Computed values

ScNi4Si2 (space group P42/mnm) | r²SCAN | magnetic moment 0.0 Bohr magnetons per atom
(101) Zr₂N surface (space group P4₂/mnm) | r²SCAN | workfunction 3.0 eV
Y₆FeBi₂ (space group P6̄2m) | r²SCAN | volume 28 A^3/atom
(210) BiNiSe surface (space group P2₁3) | r²SCAN | surface energy 0.6 J/m2